Within r2SCAN, MgNiAs (Pnma) (substrate: KTaO3(001)) is found to have an in-plane strain for the best simple epitaxial match to (001)-oriented KTaO₃ of 2.2 % and a minimum matching area on KTaO₃(001) within 2% lattice mismatch of 96 Å².